Computed values

Formula	System	Theory	Remark	(+2/0) charge transition level above the VBM of 4H-SiC [eV]
near-interface O vacancy in SiO2/4H-SiC(1-100)	at a depth of 1.3 Å in amorphous SiO2 from interface 1, 2-fold coordinated by Si	TASK	one site in one model; one charge is only metastable; its rebonding leaves an atom further out short of a bond; not converged with the cell's size; the same calculation in HSE06 missed its lab check	-0.61